Computed values

At the DFT-r2SCAN level, WMo5 [C2/m] (+3% biaxial strain in the (100) plane) shows a density of states within about 0.2 eV of the Fermi level of 0.535 states/eV per atom, an energy relative to the unstrained cell of 37.75 meV/atom and a mean in-plane stress, positive in tension of 12.65 GPa.
According to DFT (LDA), InGa2PBi2 [I-4m2] has a density of states within about 0.2 eV of the Fermi level of 0.123 states/eV per atom, a shear modulus (Hill average) of 22.30 GPa, a Young's modulus (Hill average) of 58.58 GPa, an elastic constant C11 of 81.31 GPa, an elastic constant C12 of 35.02 GPa and an elastic constant C13 of 40.51 GPa.
According to DFT-PBE, trigonal PbSi₃C₂Ge₂ [P3m1, No. 156] (at 12 GPa) has a density of states within about 0.2 eV of the Fermi level of 0.179 states/eV per atom.
At the LAK level, orthorhombic ZrNbSrBaO₆ [Pmmm, No. 47] (constrained to the BaSrNbTiO₆ lattice) shows a density of states within about 0.2 eV of the Fermi level of 0.231 states/eV per atom.
According to DFT-PBE, orthorhombic MoW₂N₃ [Amm2, No. 38] (+3% (010) biaxial strain, out-of-plane dimension fixed) has a density of states within about 0.2 eV of the Fermi level of 0.602 states/eV per atom and a mean in-plane stress, positive in tension of 22.84 GPa.
According to AM05, rhombohedral PtCo₂Fe₂ [R3m, No. 160] has a density of states within about 0.2 eV of the Fermi level of 1.176 states/eV per atom, a spin polarisation near the Fermi level of -71.81 % and a largest spin moment on one atom of 2.763 μB.
According to DFT-r2SCAN, LaCu2 [P6/mmm] has a density of states within about 0.2 eV of the Fermi level of 0.586 states/eV per atom and a mean Fermi velocity of 5.677 10⁵ m/s.
According to DFT-PBE, cubic Ag₂TiZn [Fm-3m, No. 225] (constrained to the ZnTiPt₂ lattice) has a density of states within about 0.2 eV of the Fermi level of 0.465 states/eV per atom and a mean Fermi velocity of 4.265 10⁵ m/s.